- tetragonal Ga₄Zn₃AuBa₂ [P4̄m2]: DFT (r2SCAN) total DOS at the Fermi energy calculated with SOC 0.46 per eV per atom